## near-interfacial oxygen vacancy in the GeO2/Ge(001) system, 2.5 Å from interface 2 in a-GeO2, coordinated by 2 Ge
HSE results
remark: one site in one model; one charge is only metastable; this method missed its lab check; includes rebonding
vertical transition level relative to the Ge valence band maximum, q = -1 → 0: 0.18 eV
relaxation energy after the vertical transition from charge -1 to 0: 1.01 eV
ΔQ (0/-1): 8.0 amu^½ Å

## the reaction AlH3(N(CH3)3)* → AlH3* + N(CH3)3* on Ir(111) precovered with 11.6 F per nm², 1.03 nm² cell
RPBE//rev-vdW-DF2 results
remark: only an estimate, as no saddle converged
Ea,app (from the gas-phase reactant): -2.93 eV

## gas-phase reaction [BeMe2]2 → 2 BeMe2
a collision-limit estimate on CCSD(T)//PBE0-D3(BJ) results
remark: not checked against measurements
upper limit of log10 k∞ (k∞ in s⁻¹) at 200 °C: 10.1
upper limit of log10 k∞ (k∞ in s⁻¹) at 300 °C: 11.4
upper limit of log10 k∞ (k∞ in s⁻¹) at 400 °C: 12.3

## LiBi in P4/mmm
GGA-PBEsol results
lattice parameter a: 3.3189 Å
c-axis length: 4.1925 Å
lab value: a = 3.361, c = 4.247 Å (α, tetragonal)